First-principles data

manganese arsenide (MnAs) (Pnma, orthorhombic), -0.5% biaxial strain in the (001) plane | PET-OMat-S (machine-learned potential) | strain energy per atom: 0.504 meV/atom | mean in-plane stress σ∥ (positive = tensile): -1.167 GPa
Ni3Sb2PBr (C2, monoclinic), +1.5% uniaxial strain along [100] | PBEsol | a-axis lattice constant: 11.24 Å | b-axis lattice constant: 7.773 Å | lattice parameter c: 7.871 Å | density: 7.302 g/cm³ | mean NN distance: 2.322 Å | minimum first-shell distance around Br: 2.343 Å
L21 Ru2FeSi | SevenNet-l3i5 (machine-learned potential) | V/N: 12.9 Å³/atom
HfSiC2 (P63mc) | HSEsol | computed Eg^dir: 1.683 eV
Ti8Mo4CN3 (P-3m1, trigonal) | r²SCAN+D3(BJ)-ATM+SOC (remark: doubtful: it includes the strain energy of another functional's geometry) | formation energy: -0.83 eV per atom
ilmenite-type cadmium metastannate, -1.5% biaxial strain in the (0001) plane, other dimensions held | PBEsol+D3 | electron effective mass: 0.16 m0
ScIn3N4 (Pm-3m, cubic), -4.5% biaxial strain in the (001) plane | PBE+D2 | computed Eg^dir: 1.290 eV
BaCaC2O6 (R-3m, rhombohedral) | PBEsol+D3(BJ) | electron effective mass: 0.73 m0
Zr5SiN8 (I-4, tetragonal) | PBEsol | density: 5.481 g/cm³ | mean NN distance: 1.934 Å | a-axis lattice constant: 7.378 Å | lattice parameter c: 6.637 Å | mean bond length between the Zr site and its 4 nearest neighbours: 2.110 Å
Cs2Pb2Cl3Br3 (P-4m2) | PBEsol | directional harmonic mean hole mass ⟨1/mh*⟩⁻¹: 0.188 m0
NbZrVN3 (Fmm2, orthorhombic) | PBE | average DOS within approximately ±0.4 eV of the Fermi level: 0.468 states/eV per atom | largest single-site spin moment (m_max): 1.037 μ_B
HfTaSe4, sheet, -3% biaxial strain in its plane | PET-OMat-S (machine-learned potential) | strain energy per atom: 18.97 meV/atom | average in-plane stress σ2D (+ tensile, − compressive): -2.774 N/m